DFT results

DFT-r2SCAN predicts that La₂PdGa₁₀ (116) (space group I4/mmm, No. 139) (Ga-terminated, with 3 Ga beneath) has a change in distance of the outermost Ga atoms from the slab midplane on relaxation of -0.05 Å.